First-principles data

Formula & Symmetry & Functional & Result & experiment \\
\hline
hexagonal antiperovskite Cs3AuO & P63/mmc & PBE & heat of formation -0.76 eV atom⁻¹ & - \\
strontium lead bromide (SrPbBr4) & I4_1/amd & r²SCAN+rVV10 & atomic volume 32.8 Å³/atom & - \\
K2MgGeS4 & I-42m & HSE06 & theoretical bandgap 4.04 eV & - \\
ordered Rb0.2K0.8Cl & Pmmn & r²SCAN+rVV10 & net magnetization 0.00 μB per atom & - \\
BaFe2O4 & P6322 & r2SCAN & theoretical density 4.63 g/cm3; atomization energy per atom 5.40 eV atom⁻¹ & BaFe2O4 (hexagonal, P63/mmc): density 4.78 g/cm³ (298 K, X-ray) \\
actinium tantalum oxide (AcTaO4) & Cmc2_1 & r2SCAN & energy released on reacting with solid Si 0.79 eV per Si atom; mass of Si taken up in step 1 relative to initial sample mass 8.0 % & - \\
hexagonal Sb2Te & - & PBE & atomic volume 32.8 Å³/atom & - \\
iron hafnium tantalum oxide (FeHfTa4O13) & Cm & PBE & highest magnetic moment on any atom 3.23 μ_B; spontaneous magnetization 0.17 T; magnitude of the spin polarisation P at the Fermi energy 100 %; min(E_non-FM) − EFM 0.0 meV per magnetic atom & - \\